Simulation summary

r2SCAN ΔSCF predicts that an oxygen–strontium divacancy in tetragonal STO (charge 0, on the O site with 2 Ti at 1.96 Å and 4 Sr at 2.67 to 2.85 Å, atom: O with 2 Ti at 1.91 to 1.96 Å and 3 Sr at 2.74 to 2.81 Å, 2.8 Å from the defect) (remark: such values missed their lab check) has a core-level O 1s binding-energy shift (relative to the same site in the perfect crystal) of 0.15 eV, a core-level O 1s binding-energy shift (relative to the mean over O's sites in the perfect crystal) of 0.16 eV, an initial-state part of the O 1s shift (relative to the same site in the perfect crystal) of 0.19 eV and a final-state (screening) part of the O 1s shift (relative to the same site in the perfect crystal) of -0.04 eV.